Crystal; Functional; Remark; Energy per atom referenced to the P3m1 structure [meV per atom]
B3 MgS; HSE06; doubtful: it includes the strain energy of another functional's geometry; 2.53